Simulation summary

- Lu3Os in Pnma, r2SCAN structure, axes c < a < b: r2SCAN + spin-orbit coupling areal ballistic conductance for transport normal to the (111) plane 0.187 ×10¹⁵ S/m²
- near-interfacial V_O in an amorphous HfO2/InGaZnO4 bilayer, both layers amorphous, 5.7 Å into the amorphous HfO2 from interface 1, total charge +2, reaction: H in the O vacancy + H on a nearby anion → the vacancy + H2: HSE06 (remark: one path at one site in one model; the reactants have a lower arrangement; the products have a lower arrangement; not checked against measurements) reaction energy 0.23 eV
- gaseous MoO2H⁺, triplet, rearranged, cation of: hydridodioxomolybdenum: ωB97X-D3(BJ) maximum Hirshfeld atomic spin population for O 0.09, Hirshfeld spin population ρ_spin(H) 0.00
- amorphous Al2O3 surface at a coverage of 7.2 F atoms per nm², C atom (bonded to H and 3 F) of intact adsorbed CHF3, adsorption density 0.90 nm⁻²: HSE06 ΔSCF on r2SCAN+rVV10 geometries (remark: its lab check passed, but had no case like this; one small patch, and a learned potential made the glass; the surface is metastable, as it has a lower form; less sure, as electrons probably drifted into a level that the hole pulls down) C 1s BE (vs. E_vac of the adsorbate-free surface, one-point calibration to experiment) 299.57 eV
- Br2 adsorbed on Si-terminated tetragonal MoSi2(112): detailed balance with unit sticking on RPBE//rev-vdW-DF2 (remark: the same calculation in rev-vdW-DF2 missed its lab check on binding energies) log10(k_des/s⁻¹) at 200 °C 5.0, log10(k_des/s⁻¹) at 300 °C 6.7, log10(k_des/s⁻¹) at 400 °C 7.9
- gas-phase dissociative ionization e⁻ + GaHMe2 → GaMe2⁺ + H + 2 e⁻: ωB97M-V//ωB97X-D3(BJ) (remark: not checked against measurements) thermochemical reaction threshold ΔE(0 K) 9.30 eV
- a-InGaZnO4 (cooling rate 270 K/ps), O atom (bonded to 1 In, 1 Ga and 1 Zn at 1.83 to 2.07 Å) (the lower in coupling of 2 such), no defects, quench #1: HSE06 on r2SCAN geometries (remark: such values missed their lab check; a learned potential made the glass) nuclear quadrupole coupling constant C_Q of ¹⁷O -6.00 MHz
- SiCl2 on Si/Ti-terminated Ti5Si3(0001): optB88-vdW//rev-vdW-DF2 (remark: the same calculation in rev-vdW-DF2 missed its lab check on binding energies; the program warned about an electronic state; some starts fell apart, so it may be short-lived) G_ads (harmonic), 10 Pa, 200 °C -2.16 eV, G_ads (harmonic), 10 Pa, 300 °C -1.89 eV, G_ads (harmonic), 10 Pa, 400 °C -1.63 eV
- wurtzite AlN with B on 25% of the cation sites, with the dopants filling adjacent basal planes in turn, stress-free, Al36B12N48 cell, single domain: r2SCAN+rVV10 (remark: not checked against measurements) stress-form piezoelectric constant (e33) 1.36 C m⁻², stress-form piezoelectric constant (e31) -0.43 C m⁻², stress-form piezoelectric constant (e15) -0.38 C m⁻², substrate-clamped piezoelectric coefficient (e31,f) -0.81 C m⁻²
- bond scission step Si(CH3)3(OC(CH3)(CHC(CH3)(O)))(ad) → Si(CH3)2(OC(CH3)(CHC(CH3)(O)))(ad) + CH3(ad) at the (0001) face of Ru: harmonic transition-state theory on r2SCAN+rVV10//rev-vdW-DF2 (remark: the same calculation in rev-vdW-DF2 missed its lab check on barriers) log10 of the forward rate constant in s⁻¹ at 200 °C 2.7, log10 of the forward rate constant in s⁻¹ at 300 °C 4.3, log10 of the forward rate constant in s⁻¹ at 400 °C 5.4, log10 of the reverse rate constant in s⁻¹ at 300 °C, per site at unit coverages -2.7, log10 of the reactive sticking coefficient at 300 °C 0.0
- gallium(III) arsenide (GaAs), Hf_Ga, charge +1, atom: Ga with 4 As at 2.44 to 2.48 Å, 4.1 Å from the defect: PBEsol ΔSCF on r2SCAN geometries (remark: such values missed their lab check, which had only other elements; one k-point can split like atoms by about 0.3 eV) Ga 2p core-level shift (CLS) referenced to the ideal bulk crystal 0.25 eV
- β-Si3N4(0001) bearing 6.0 OH groups and 6.0 NH groups per nm², reaction O-H* + SiMe3(NMe2) → O-SiMe3* + HNMe2 (first ligand exchange), 1.50 nm² simulation cell: ωB97M-V//r2SCAN+rVV10 (remark: not checked against measurements) pre-reaction adsorption energy, negative when bound -0.88 eV, E_rxn (separated products vs. separated reactants) -0.99 eV, best-site reaction energy including product desorption, from separated reactants to separated products (best of the sites found) -1.07 eV, product-complex energy relative to the separated reactants (products adsorbed, not yet desorbed) -1.78 eV, desorption energy E_des (gaseous product) 0.79 eV
- splitting of chemisorbed AlH(CH3)2Br into adsorbed AlH(CH3)2 and a bromine adatom on Al-terminated Al3Ta(110): r2SCAN+rVV10//rev-vdW-DF2 (remark: the same calculation in rev-vdW-DF2 missed its lab check; the barrier may be too low, as DFT didn't follow the whole path) transition-state energy relative to the adsorbed reactant 0.40 eV
- the gas-phase ion-pair formation e⁻ + V(NMe2)2 → V(NMe2)⁺ + NMe2⁻ + e⁻: ωB97M-V//ωB97X-D3(BJ) (remark: not checked against measurements) thermochemical reaction threshold ΔE(0 K) 8.77 eV
- gas-phase reaction Bi(nPr)3 → Bi(nPr)2 + nPr: r2SCAN-D4//PBE0-D3(BJ) (remark: not checked against measurements) DH_298 (bond dissociation enthalpy) 181.1 kJ mol⁻¹
- the reaction SiI2N(CH3)2* → SiIN(CH3)2* + I* on Si-terminated C54-TiSi2(111): rev-vdW-DF2 dTS(Si-I), breaking bond 3.18 angstrom, imaginary frequency of the transition state (magnitude, rigid slab) 74 1/cm, total net Bader charge of the adsorbed species in the TS geometry -0.72 e, zero-point energy correction to the forward activation energy -0.02 eV
- hydroxylated m-HfO2(-111) surface (OH coverage: 2.3 nm⁻² terminal, 2.3 nm⁻² bridging), band of the O-H stretch of hydrogen-bonded OH bonded to two Hf (the lower in wavenumber of 2 such; one mode per cell) at the reacting site after the step O-H* + Hf(OMe)4 → O-Hf(OMe)3* + MeOH, slab model with a cell area of 1.3 nm²: r2SCAN+rVV10 (remark: such values missed their lab check in r2SCAN+rVV10; the product may have lower forms) harmonic vibrational frequency 3258 1/cm, harmonic wavenumber with deuterium substituted for hydrogen 2375 1/cm
- rhodium silicide (Rh2Si) in Pnma, Si_Rh, Rh site, Wyckoff 4c, nearest neighbor Si, dNN = 2.39 Å: r2SCAN + defect scattering theory (remark: not checked against measurements) orientationally averaged specific residual resistivity (dilute limit) 63.0 μΩ cm per at.%, Δρ0,a/c in the dilute limit 70.6 μΩ cm per at.%, residual resistivity increase per at.% of defects along [010], dilute limit 71.4 μΩ cm per at.%, out-of-plane (c-axis) residual resistivity per at.%, dilute limit 46.9 μΩ cm per at.%
- decomposition of chemisorbed or physisorbed CH3CHCH to surface-bound CH2CHCH and H on Co/Si-terminated CoSi2(110): harmonic transition-state theory on rev-vdW-DF2 (remark: this method missed its lab check on barriers) log10 of the forward rate constant in s⁻¹ at 200 °C 4.2, log10 of the forward rate constant in s⁻¹ at 300 °C 5.6, log10 of the forward rate constant in s⁻¹ at 400 °C 6.6, log10 of the reverse rate constant in s⁻¹ at 300 °C, per site at unit coverages 6.0
- H-covered AlN(0001)-(2×2) surface with N adatoms, reaction SiH4(g) + H* → SiH3* + H2(g) (exchange with a surface group; the molecule's H atom bonds to the surface group's H atom, and the rest of the molecule stays on the surface) at a surface N adatom, 1.00 nm² simulation cell: transition-state theory on ωB97M-V//r2SCAN+rVV10 (remark: not checked against measurements) log10 of the gas-surface reaction rate in s⁻¹ per free site at a reactant gas pressure of 1 Torr and 1100 °C -6.2, log10 of the gas-surface reaction rate in s⁻¹ per free site at a reactant gas pressure of 1 Torr and 1350 °C -4.7, log10 of the gas-surface reaction rate in s⁻¹ per free site at a reactant gas pressure of 1 Torr and 1600 °C -3.5
- pseudomorphic Nb film on Mo(100): r2SCAN+rVV10 lattice misfit of the film to the substrate, relative to the film's own bcc (100) (positive = film under tensile strain) -4.6 %
- gaseous B(SH)2, name: bis(sulfanyl)boron: ωB97X-D3(BJ) distance from central B to ligand S 1.767 angstrom, S-B-S bond angle 127 degrees
- an extra F atom in amorphous W2N, in one cell, at the most stable site, with nearby atoms W 2.15, W 2.19, W 2.37 Å away, without zero-point energy: RPBE on rescaled r2SCAN geometries (remark: not checked against measurements; the glass itself settled at a site, which makes this unsure; a learned potential made the glass) ΔE_sol per atom from F2(g) at the lowest-energy site -2.47 eV
- (110) facet of RhAl, Al/Rh-terminated, with adsorbed AlF, periodic surface cell of 1.01 square nanometres: RPBE//rev-vdW-DF2 (remark: not checked against measurements; the surface itself rearranges; at best metastable in rev-vdW-DF2; lies above a mixture of thinner and denser layers in rev-vdW-DF2) coverage-averaged adsorption energy at 12.9/nm², per adsorbate, negative when stable -1.77 eV
- unimolecular decomposition Hf(NCO)2⁻ → NCO + Hf(NCO)⁻ in vacuum: ωB97M-V//ωB97X-D3(BJ) (remark: not checked against measurements) dissociation energy (T = 0 K) 6.17 eV
- two-atom system of uncharged Ta and Tl in free space, lowest-energy electronic solution found, head-on encounter, energy as ECM: scalar-relativistic Hartree-Fock (remark: not checked against measurements; lacks spin-orbit coupling, which matters here) minimum approach distance at an energy of 1 eV 2.338 angstrom, minimum approach distance at an energy of 3 eV 2.153 angstrom, minimum approach distance at an energy of 10 eV 1.885 angstrom, minimum approach distance at an energy of 30 eV 1.600 angstrom, minimum approach distance at an energy of 100 eV 1.285 angstrom
- model native oxide of Cu: Cu2O(100), bridging OH coverage 5.6 per nm², reaction Mo(C6H6)2 → Mo(C6H6)* + C6H6, at a gas pressure of 10 Pa, in a 1.43 nm² simulation cell: transition-state theory on HSE06-D3(BJ)//r2SCAN+rVV10 (remark: r2SCAN+rVV10 missed its lab check on sticking probabilities; a higher saddle may lie on the way; a lower path may exist; a structure isn't fully relaxed; an unconfirmed saddle; its electronic state is in doubt; with estimated vibrations) log10 of the site-normalized net reaction rate in s⁻¹ at 150 °C, with competing channels neglected -8.8, log10 of the site-normalized net reaction rate in s⁻¹ at 250 °C, with competing channels neglected -6.9, log10 of the site-normalized net reaction rate in s⁻¹ at 350 °C, with competing channels neglected -5.7, log10 of the site-normalized net reaction rate in s⁻¹ at 450 °C, with competing channels neglected -4.7
- H-covered 4H-SiC(11-20), reaction H(g) + H* → H2(g) (abstraction by a radical) at a surface Si atom, 1.07 nm² simulation cell: rev-vdW-DF2//r2SCAN+rVV10 (remark: r2SCAN+rVV10 missed its lab check on barriers; no saddle was found) ΔE‡_overall, largest rise from any state to a subsequent one, desorption step included 0.07 eV
- boron incorporated interstitially at the coincidence phase boundary between (110)-oriented NiAl and (0001)-oriented ruthenium, interfacial solute density of one atom per 0.93 nm², 8:15 surface cells in coincidence at 30°, ruthenium layer strained by -0.2% and -2.2%: RPBE (remark: the same calculation in r2SCAN missed its lab check; an idealized interface, with no sites tried inside the Ru; the conductor would break within itself first) Rice-Wang change in work of separation per solute atom, solute on the Ru fracture surface (negative if embrittling) 0.28 eV
- amorphous SiO2 with 4.1×10¹⁴ OH/cm², GaCl3 adsorbed, at a gas pressure of 10 Pa, in a 1.45 nm² simulation cell: transition-state theory on HSE06-D3(BJ)//r2SCAN+rVV10 (remark: not checked against measurements; one patch of a glass that a learned potential made; the slab has a lower form) base-10 logarithm of the equilibrium fractional coverage of the intact adsorbate at 250 °C, without reactions -0.6
- gas-phase dissociative ionization e⁻ + Ir(allyl)(CO)3 → Ir(CO)3⁺ + allyl + 2 e⁻: B2GP-PLYP-D3(BJ)//ωB97X-D3(BJ) (remark: not checked against measurements) thermochemical reaction threshold ΔE(0 K) 10.80 eV
- zinc-blende AlAs in F-43m, Ti on Al's site, charge +1, no free-carrier scattering, 1e20 defects/cm³: PBEsol (partly with r2SCAN force constants) + T-matrix and Boltzmann transport (remark: the same calculation in r2SCAN missed its lab check on dopants that give free carriers) lattice thermal conductivity at 300 K with defect scattering from the mass difference only 63.5 W/mK